## alpha-Al₂O₃, C-Si pair (CAl–SiAl), spin-1/2 center with charge -1 and roughly C1 symmetry
hybrid DFT (HSE06) results
integrated spin density summed over all Al sites: 0.02 electrons
integrated spin density summed over all C sites: 0.71 electrons
integrated spin density summed over all O sites: 0.26 electrons
integrated spin density summed over all Si sites: 0.01 electrons